First-principles data

[DFT-r2SCAN] CuGe4Ti2 in Cmcm, No. 63, (010) slab: surface energy = 1.27 J/m2
[DFT-r2SCAN] CaCuSn in Imm2, No. 44: ratio of the second-greatest to the greatest of the three principal plasma energies = 0.71, share of sunlight that a flat surface absorbs = 49 %, transmittance of daylight through a film 10 nm thick = 22 %, plasmonic quality −ε1/ε2 at 250 nm = 0.408, reflectance at 250 nm = 45 %, contrast of the reflectance between polarisations at 250 nm = 4 points
[DFT-r2SCAN] YZrGa3 in Immm, (001) surface: work function = 2.73 eV
[DFT-r2SCAN] ordered Ga0.5Al0.5N in P3m1, No. 156: lattice thermal conductivity in its best direction at 300 K by the Boltzmann equation in r2SCAN = 213.36 W/(m K)
[r²SCAN with independent particles and HSE06's gap, at 589 nm] kesterite-type Ag2GeS4Zn: birefringence at 589 nm, if that lies below the direct gap = 0.000, refractive index at 589 nm, if that lies below the direct gap = 2.67
[DFT-r2SCAN] tetragonal O3PbV, (100) slab: surface energy = 0.78 J/m2
[DFT-r2SCAN] dithallium tritelluride in C2/c, No. 15: bulk modulus = 22 GPa
[r²SCAN+rVV10] GeRb2S3 in C2/m, No. 12: formation energy = -1.12 eV/atom